monoclinic hafnium oxide (#14), Co_{i}, spin state with total moment 2 μB for defect charge +1 and 1 μB for defect charge 0, metastable form of the defect at charge 0 by HISS (remark: such barriers missed their lab check, and real ones can be far lower) => classical thermal barrier for electron capture from the 1D configuration-coordinate model, starting charge state +1 0.00 eV, Marcus barrier for conduction-band electron capture by the +1 charge state 0.00 eV
IGZO (#10), O_{i}–H_{i} center, ordered cation arrangement, net magnetization 0 μB (q = +1), 1 μB (q = 0), local-minimum rather than ground-state structure for q = +1 by DD-r²SCAN (remark: a lower electronic state was found; one charge is never the lowest (negative U); one vibration describes it poorly; such barriers missed their lab check, and real ones can be far lower) => height of the crossing point above the initial-state minimum in the configuration coordinate diagram, hole capture at q = 0 0.22 eV
c-silicon, Bi_{Si}, total magnetic moment 0 μB for q = +1 and 1 μB for q = 0 by HISS (remark: depends on the cell's size; such barriers missed their lab check, and real ones can be far lower) => classical thermal barrier for electron capture from the 1D configuration-coordinate model, starting charge state +1 0.00 eV, Marcus barrier for conduction-band electron capture by the +1 charge state 0.00 eV
β-Si3N4 (P63/m), Sb on Si's site, net spin 0 μB at charge -1 and 1 μB at charge -2 by HSE06 hybrid DFT (remark: it has rearranged away from the named sites; such barriers missed their lab check, and real ones can be far lower) => classical thermal barrier for electron capture from the 1D configuration-coordinate model, starting charge state -1 0.02 eV, Marcus barrier for conduction-band electron capture by the -1 charge state 0.02 eV
4H-silicon carbide (#186), Co_{i}, spin state with total moment 2 μB for defect charge +1 and 1 μB for defect charge 0, metastable form of the defect at charge +1 by r2SCAN meta-GGA (remark: one charge is never the lowest (negative U); from an extrapolated curve; such barriers missed their lab check, and real ones can be far lower) => classical thermal barrier for electron capture from the 1D configuration-coordinate model, starting charge state +1 1.34 eV
wurtzite GaN (P63mc), interstitial Co, net spin 3 μB at charge +2 and 2 μB at charge +1 by DD-r²SCAN (remark: such barriers missed their lab check, and real ones can be far lower) => classical thermal barrier for electron capture from the 1D configuration-coordinate model, starting charge state +2 1.34 eV, Marcus barrier for conduction-band electron capture by the +2 charge state 1.19 eV, height of the crossing point above the initial-state minimum in the configuration coordinate diagram, hole capture at q = +1 0.21 eV, nonradiative hole capture barrier in the Marcus approximation, charge state +1 before capture 0.20 eV